Calculated properties

We ran GGA-PBEsol on Zr_Al-V_Al pair in ZrAl (space group No. 63) (remark: the same calculation in r2SCAN missed its lab check on diffusion in compounds) and found that its migration barrier along the a axis is 1.67 eV, its sum of defect formation energy and migration barrier along a, stoichiometric crystal at 300 °C is 4.61 eV, its Em along c is 0.87 eV and its defect formation energy plus migration barrier along the c axis, stoichiometric crystal at 300 °C is 3.81 eV.

When vacancy-mediated migration of Au in tantalum disilicide (TaSi2) (space group No. 180) (on Ta's site, paired with a vacancy of Ta) is calculated with PBEsol on r2SCAN geometries (remark: not checked against measurements; an upper bound; activation energies built on it missed their lab check), the migration energy along [010] is 5.42 eV, the in-plane (100) migration barrier, upper bound is 5.46 eV, the upper limit on the migration energy for diffusion in all three dimensions is 5.58 eV and the highest saddle-point energy for solute jumps, relative to the most stable solute–vacancy pair is 4.77 eV.

When diffusion of the interstitial O along the Σ3 (111)[1-10] symmetric tilt grain boundary in CsCl-type RuAl is calculated with RPBE (remark: not checked against measurements), the migration energy along [1-10] is 1.14 eV, the migration energy along [11-2] is 1.14 eV, the minimum migration barrier over directions, relative to the bulk value is -0.12 eV and the migration barrier in the easiest direction minus the bulk's, plus the segregation energy is -0.96 eV.

When Li migration by the vacancy mechanism in CoSi2 (space group Fm-3m) (on Si's site, paired with a vacancy of Si) is calculated with RPBE on r2SCAN geometries (remark: not checked against measurements; an upper bound; a lower path may be missing; activation energies built on it missed their lab check), the activation energy for migration in three dimensions is 1.42 eV and the highest saddle-point energy for solute jumps, relative to the most stable solute–vacancy pair is 0.92 eV.

We ran GGA-PBEsol on V_Si on CaSi(010) (CrB prototype, Ca termination) (ideal cut, lowest-energy termination) (remark: the same calculation in r2SCAN missed its lab check on pure metals' adatoms; uses lower magnetic states in which it wasn't relaxed) and found that its migration energy along [001] is 2.05 eV, its Ea of diffusion ∥ [001], formation energy included, stoichiometric crystal at 300 °C is 3.42 eV, its migration barrier across [001] is 3.00 eV and its Ea of diffusion ⊥ [001], formation energy included, stoichiometric crystal at 300 °C is 4.38 eV.

We ran HSE on interstitial W (W_i) diffusion in hafnon (hafnium(IV) silicate) (path: the lowest for long-range travel along one line, charge +2) (remark: not checked against measurements) and found that its E_mig is 1.12 eV and its migration volume ΔVm = ∂Em/∂P is 3.7 Å^3.

When a single Sc adatom on L12-Al3Sc(100) with mixed Al/Sc termination (ideal cut, lowest-energy termination) is calculated with r²SCAN (remark: this method missed its lab check on pure metals' adatoms; uses lower magnetic states in which it wasn't relaxed), the energy barrier to migration is 0.33 eV and the E_f + Em, stoichiometric, 300 °C is 2.92 eV.

When interstitial Cu (Cu_i) diffusion in hafnium(IV) oxide (HfO2) (space group No. 29) (path: the lowest for long-range travel along one line, charge +1) is calculated with r²SCAN (remark: not checked against measurements), the E_mig is 1.11 eV, the migration volume ΔVm = ∂Em/∂P is 3.2 Å^3, the rate of change of the diffusion barrier with equibiaxial tensile strain in the (001) plane is -85 meV/% and the strain derivative of the migration barrier for uniaxial stress along [100] (tensile strain positive) is -65 meV/%.

We ran GGA-PBEsol on interstitial Si (Si_i) diffusion in gallium monophosphide (GaP) (path: the lowest for long-range travel, charge 0) (remark: not checked against measurements) and found that its E_mig is 0.58 eV.

When diffusion of the interstitial H along the Σ7 (321)[-111] symmetric tilt grain boundary in diamond-cubic Si (charge +1) is calculated with HSE (remark: not checked against measurements; no finite-size charge correction), the migration energy along [-111] is 0.98 eV, the migration energy along [1-45] is 0.98 eV and the minimum migration barrier over directions, relative to the bulk value is 0.48 eV.

We ran r²SCAN on vacancy-mediated Cu diffusion on the Ti sublattice in Ti2CN (space group No. 141) (an ordered alloy) (remark: not checked against measurements; activation energies built on it missed their lab check) and found that its activation energy for migration in three dimensions is 3.38 eV and its highest saddle-point energy for solute jumps, relative to the most stable solute–vacancy pair is 0.77 eV.

When the Ti atom adsorbed on Si-terminated C54-TiSi2(111) (top atoms shifted to the lowest form found in the cut's own cell, with a the shortest axis and c the longest) is calculated with RPBE (remark: the same calculation in r2SCAN missed its lab check on pure metals' adatoms; a lower path may exist; the path runs obliquely to this direction), the migration energy along [-110] is 1.55 eV, the Ea of diffusion ∥ [-110], formation energy included, stoichiometric crystal at 300 °C is 2.27 eV, the migration barrier across [-110] is 1.55 eV and the Ea of diffusion ⊥ [-110], formation energy included, stoichiometric crystal at 300 °C is 2.27 eV.

When Si_Rh-V_Rh pair in rhodium monosilicide (RhSi) (space group No. 62) is calculated with RPBE (remark: the same calculation in r2SCAN missed its lab check on diffusion in compounds; a lower path may exist), the Em along c is 2.55 eV, the defect formation energy plus migration barrier along the c axis, stoichiometric crystal at 300 °C is 6.72 eV and the migration energy along c, referenced to the lowest-energy metastable state on the migration path is 2.47 eV.

When diffusion of the Mo self-interstitial along the (114)[1-10] symmetric tilt grain boundary in C11b MoSi2 is calculated with GGA-PBEsol (remark: not checked against measurements; a path might leave an antisite behind), the migration energy along [1-10] is 2.30 eV.

When interstitial F (F_i) diffusion in magnesium monoxide (MgO) (path: the lowest for long-range travel, charge -1) is calculated with HSE (remark: not checked against measurements), the E_mig is 0.80 eV, the migration volume ΔVm = ∂Em/∂P is 2.2 Å^3, the minimum ∂Em/∂ε_biax over orientations, (001) plane, tensile strain positive is -287 meV/%, the rate of change of the diffusion barrier with equibiaxial tensile strain in the (001) plane, highest value over orientations is 97 meV/%, the minimum strain derivative of the migration barrier over orientations, uniaxial stress along [110] (tensile strain positive) is -190 meV/% and the max. dE_m/dε over orientations (uniaxial stress ∥ [110], tensile ε > 0) is 46 meV/%.

When vacancy-mediated Si diffusion on the Ir sublattice in iridium (Ir) (path: the lowest for long-range travel) is calculated with r²SCAN, the E_mig is 1.70 eV.

When Ni migration by the interstitial mechanism in α-Al2O3 (space group R-3c) (path: the lowest for long-range travel, charge 0) is calculated with r²SCAN (remark: not checked against measurements), the E_mig is 1.48 eV, the migration volume ΔVm = ∂Em/∂P is 4.8 Å^3, the rate of change of the diffusion barrier with equibiaxial tensile strain in the (001) plane is -184 meV/%, the minimum strain derivative of the migration barrier over orientations, uniaxial stress along [100] (tensile strain positive) is -120 meV/% and the max. dE_m/dε over orientations (uniaxial stress ∥ [100], tensile ε > 0) is -3 meV/%.

We ran RPBE on Al vacancy (V_Al) diffusion in aluminium (Al) (path: a nearest-neighbour hop) and found that its E_mig is 0.60 eV.

We ran optB86b-vdW on r2SCAN geometries on vacancy-mediated migration of Cu in osmium (Os) (space group No. 194) (on Os's site, paired with a vacancy of Os) (remark: not checked against measurements) and found that its in-plane migration barrier, (001) plane is 2.75 eV, its upper limit on the migration energy for diffusion in all three dimensions is 2.87 eV, its highest saddle-point energy for solute jumps, relative to the most stable solute–vacancy pair is 1.23 eV and its solute–vacancy binding energy (positive = attractive) is 0.32 eV.

We ran r²SCAN on interstitial W (W_i) diffusion in ditantalum carbide (Ta2C) (space group No. 164) (remark: not checked against measurements) and found that its in-plane migration barrier, (001) plane is 2.76 eV, its upper limit on the migration energy for diffusion in all three dimensions is 3.54 eV and its highest saddle-point energy along the W diffusion path relative to bulk W is 11.11 eV.

We ran GGA-PBEsol on Al_Cu-V_Cu pair in Cu3Al (space group No. 59) (with the a axis shorter than b) (remark: the same calculation in r2SCAN missed its lab check on diffusion in compounds; a lower path may exist) and found that its Em along c is 0.95 eV, its defect formation energy plus migration barrier along the c axis, stoichiometric crystal at 300 °C is 2.31 eV and its migration energy along c, referenced to the lowest-energy metastable state on the migration path is 0.87 eV.

We ran r²SCAN on Mn migration by the interstitial mechanism in zinc-blende GaAs (space group F-43m) (path: the lowest for long-range travel, charge +2) and found that its E_mig is 0.70 eV.

When Ru-Al divacancy in Ru2Al3 (space group I4/mmm) is calculated with r²SCAN (remark: this method missed its lab check on diffusion in compounds; uses lower magnetic states in which it wasn't relaxed), the activation energy for migration within the ab plane is 1.81 eV, the basal-plane diffusion activation energy Q, E_f + Em, stoichiometric composition at 300 °C is 5.44 eV and the activation energy for basal migration, measured from the lowest-lying metastable configuration on the path is 1.53 eV.

We ran PBEsol on r2SCAN geometries on vacancy-mediated migration of Ga in nickel monoaluminide (NiAl) (space group No. 221) (on Ni's site, paired with a vacancy of Ni) (remark: not checked against measurements; an upper bound; activation energies built on it missed their lab check) and found that its activation energy for migration in three dimensions is 2.73 eV and its highest saddle-point energy for solute jumps, relative to the most stable solute–vacancy pair is 1.10 eV.

We ran PBEsol on r2SCAN geometries on Si migration by the vacancy mechanism in TiB2 (space group P6/mmm) (on Ti's site, paired with a vacancy of Ti) (remark: not checked against measurements; an upper bound; activation energies built on it missed their lab check) and found that its in-plane migration barrier, (001) plane is 5.00 eV, its upper limit on the migration energy for diffusion in all three dimensions is 9.13 eV and its highest saddle-point energy for solute jumps, relative to the most stable solute–vacancy pair is 0.30 eV.

When the Al vacancy on Al/Pt-terminated fluorite PtAl2(110) (ideal cut) is calculated with GGA-PBEsol (remark: the same calculation in r2SCAN missed its lab check on pure metals' adatoms; this ideal face wouldn't be stable in equilibrium), the migration energy along [-110] is 0.84 eV, the Ea of diffusion ∥ [-110], formation energy included, stoichiometric crystal at 300 °C is 2.00 eV, the migration barrier across [-110] is 0.74 eV and the Ea of diffusion ⊥ [-110], formation energy included, stoichiometric crystal at 300 °C is 1.90 eV.

When vacancy-mediated migration of Co in niobium diboride (NbB2) (space group No. 191) (on Nb's site, paired with a vacancy of Nb) is calculated with optB86b-vdW on r2SCAN geometries (remark: not checked against measurements; an upper bound; a lower path may be missing; activation energies built on it missed their lab check), the in-plane migration barrier, (001) plane is 4.64 eV, the upper limit on the migration energy for diffusion in all three dimensions is 6.69 eV and the highest saddle-point energy for solute jumps, relative to the most stable solute–vacancy pair is 1.28 eV.

When the Ru adatom on hcp Ru(10-11) (ideal cut, lowest-energy termination) is calculated with RPBE (remark: the same calculation in r2SCAN missed its lab check), the migration energy along [010] is 0.98 eV, the overall activation energy of [010]-direction diffusion (formation and migration combined) is 1.69 eV, the migration barrier across [010] is 0.98 eV and the diffusion activation energy EA ⊥ [010] (formation plus migration) is 1.69 eV.

When Au migration by the vacancy mechanism in TaC (space group Fm-3m) (on C's site, paired with a vacancy of C) is calculated with RPBE on r2SCAN geometries (remark: not checked against measurements; activation energies built on it missed their lab check), the activation energy for migration in three dimensions is 3.30 eV and the highest saddle-point energy for solute jumps, relative to the most stable solute–vacancy pair is 3.14 eV.

We ran GGA-PBEsol on interstitial Mg (Mg_i) diffusion in α-quartz silicon(IV) oxide (space group No. 154) (path: the lowest for long-range travel along one line, charge +2) (remark: not checked against measurements) and found that its E_mig is 0.11 eV, its migration volume ΔVm = ∂Em/∂P is 1.3 Å^3, its rate of change of the diffusion barrier with equibiaxial tensile strain in the (001) plane is 9 meV/%, its minimum strain derivative of the migration barrier over orientations, uniaxial stress along [100] (tensile strain positive) is -10 meV/% and its max. dE_m/dε over orientations (uniaxial stress ∥ [100], tensile ε > 0) is 15 meV/%.

We ran RPBE on vacancy-mediated Ti diffusion on the Cu sublattice in copper (Cu) (path: the lowest for long-range travel) and found that its E_mig is 0.59 eV.

When vacancy-mediated migration of Cu in RuTi (space group No. 221) (on Ti's site, paired with a vacancy of Ti) is calculated with RPBE on r2SCAN geometries (remark: not checked against measurements; an upper bound; activation energies built on it missed their lab check), the activation energy for migration in three dimensions is 2.47 eV and the highest saddle-point energy for solute jumps, relative to the most stable solute–vacancy pair is 1.88 eV.